First-principles data

Sr8Mg40Ge16B (Fmmm), no spin | r²SCAN | mean atomic volume: 23.3 A^3/atom
NiIn24As7Se48 (P1) | r2SCAN+rVV10 | mean atomic volume: 27.1 A^3/atom
SrAu2(SO4)4 (Fddd) | HSE | mean atomic volume: 16.4 A^3/atom
Nb3S2 (I4/mmm) | r2SCAN+rVV10 | mean atomic volume: 17.2 A^3/atom
Ba2ZnTeO6 (R-3m) | HSE | mean atomic volume: 14.1 A^3/atom
YFeB4 (Pbam) | r²SCAN | mean atomic volume: 9.6 A^3/atom
Mn7As10O18Br8 (P-1) | r2SCAN+U+rVV10 | mean atomic volume: 18.2 A^3/atom
Ir2InB2 (I4/mmm) | r²SCAN | mean atomic volume: 12.6 A^3/atom